K2 O3 Sn2 in R32 (ion: K, by: vacancy, directions: 1) was studied in a learned potential (on structures that it relaxed and DFT didn't), where its migration barrier for K by vacancies along the easiest path, by a learned potential equals 1.03 eV.